DFT results

- AgAuTe [C2/m]: r²SCAN+rVV10 plasma frequency 2.04 eV, rms Fermi velocity 5.90 ×10⁵ m/s, resistivity times mean free path 76.3 ×10⁻¹⁶ Ω m², lowest plasma frequency 1.89 eV, highest plasma frequency 2.25 eV, resistivity times mean free path along best axis 61.1 ×10⁻¹⁶ Ω m²